Simulation summary

Ca3Sc2O6 (C2/m) | r²SCAN | cell volume per atom: 13.5 Å3/atom
NpOsB4 (#65) | r²SCAN | net magnetic moment μ: 0.00 μB/atom
Co2AlSi2 (P-3m1) | r²SCAN | cell volume per atom: 12.0 Å3/atom
CsIr2Sb2 (#139) | r²SCAN | density: 9.01 g/cc | energy above the convex hull of competing phases: -18 meV atom⁻¹ | cohesive energy (E_coh): 4.40 eV per atom | N(E_F): 0.28 per eV per atom
MnCu3Be4 (#229) | r²SCAN | net magnetic moment μ: 0.00 μB/atom
(112)-oriented BaAg2Sn2 surface (#139) | GGA-PBE | electron work function: 3.83 eV
Ca2MnCoSi2 (#115), non-spin-polarized | r²SCAN | formation energy: -0.33 eV per atom
(110)-oriented VW surface (#65) | r²SCAN+rVV10 | specific surface energy: 3.83 J/m2